| compound | space group | case | method | remark | step energy per repeat unit along the edge [meV] | formation energy per unit length of step edge [meV/Å] |
|---|---|---|---|---|---|---|
| cubic Pt | Fm-3m | ledge along [010] on the (100)-oriented surface, unreconstructed, one layer high, from the vicinal (401) surface with terraces 7.8 Å wide | DFT (PBEsol) | the same calculation in r2SCAN+rVV10 missed its lab check | 258 | 65.9 |